DFT results

r2SCAN meta-GGA run on Si vacancy with added 4 H near the interface of SiO2 on 4H-SiC(11-20), depth 2.3 Å in 4H-SiC, interface 1 (remark: one site in one model; the defect moves or rebonds away from this site; a broken-symmetry spin state; not checked against measurements) finished: total detachment energy of 4 H to free atoms at unchanged charge state 0 = 15.05 eV